Simulation summary

Within r2SCAN meta-GGA, Na3TaSSe3 (R3m) is found to have a formation energy from the elements of -1.2 eV atom⁻¹.